First-principles data

## organosilicate glass (SiCOH) with CH3/Si = 2/3 (Si<sub>27</sub>C<sub>18</sub>O<sub>45</sub>H<sub>54</sub> model), reaction Si-CH3 + NH3 → Si-NH2 + CH4 of one molecule with one Si-CH3 bond, at one 1.83 Å Si–C linkage selected for a low-energy saddle point, target Si bonded to 3 O and 1 C, leaving C to 3 H and 1 Si, with Si–C–X angles of 110°, 110° and 113°
r2SCAN on r2SCAN+rVV10 geometries results
remark: not checked against measurements; the glass is a bond-switching model
energy of the pre-reaction complex relative to the gas-phase molecule and the bare glass: 0.53 eV

## RhSi (P2<sub>1</sub>3, No. 198), isolated 0.54 nm thick (111) slab, Rh-terminated upper face with the next Si layer 0.81 Å below the cut, dissimilar lower face, 8 atomic layers
RPBE on rescaled r2SCAN geometries results
remark: this method missed its lab check on elements' work functions
(Φ<sub>top</sub> + Φ<sub>bottom</sub>)/2: 4.69 eV

## gaseous CoCl2(OH2)⁻, triplet, in loosely held pieces, anion of: aquadichlorocobalt
ωB97X-D3(BJ) results
Hirshfeld charge q(Co): -0.07 e
Hirshfeld charge q(Cl) per atom: -0.42 e
unpaired spin population on cobalt from Hirshfeld analysis: 1.93
per-atom Cl Hirshfeld spin population: 0.04

## gaseous GaMe3(OMe2)
PBE0-D3(BJ) results
permanent electric dipole moment: 3.37 D
HOMO level: -6.85 eV
calculated frontier orbital energy gap: 6.50 eV
E<sub>ZPE</sub>: 496.1 kJ/mol
standard molar entropy at 298 K: 472 J/(mol K)
harmonic IR peak position of the most intense band: 736 cm-1

## SiBr<sub>2</sub>* dissociation into SiBr* and Br* on Si-terminated C54 TiSi<sub>2</sub>(111) with 17.6 Si adatoms per nm², 1.36 nm² surface supercell
harmonic transition-state theory on RPBE//rev-vdW-DF2 results
remark: the layer has a lower arrangement that the search missed; the barrier may be far too high, as the path may not begin at the reactant's lowest pose; the surface itself rearranges; the layer rearranges into a lower form than its reference; the search may have missed a lower arrangement of the layer
log10 of the reactive sticking coefficient at 300 °C: 0.0

## amorphous InGaZnO<sub>4</sub> cooled from the melt at 3 K/ps, Ga atom (bonded to 4 O at 1.83 to 1.86 Å), defect-free, melt-quenched sample 1
LAK on r2SCAN geometries results
remark: such values missed their lab check; a learned potential made the glass
⁷¹Ga QCC (C_Q): -17.1 MHz

## Si<sub>0.5</sub>Ge<sub>0.5</sub>(100)-(2×1) with one H per dimer atom, at an adsorbed HF amount of 3.3 nm⁻², surface unit cell of 1.23 nm²
r2SCAN+rVV10 results
remark: a rebuilt layer, which a real surface needn't reach; one random arrangement of the alloy; this method missed its lab check on level shifts
E<sub>VBM</sub> − E<sub>vac</sub> of the slab: -5.45 eV
LUMO level of the slab relative to vacuum: -3.86 eV

## gas-phase reaction Cu(hfac)(NMe3) → Cu(hfac) + NMe3, hfac: hexafluoroacetylacetonato
ωB97M(2)//PBE0-D3(BJ) results
remark: this method missed its lab check
enthalpy of bond dissociation at 298 K: 161.5 kJ/mol